Computed values

According to r2SCAN-L, Cu2ZnSnS4 [I-4] (element: Sn) has a change of ¹¹⁹Sn's mean shielding with volume of -3.23 ppm per % and a largest span of ¹¹⁹Sn's shielding of 53 ppm.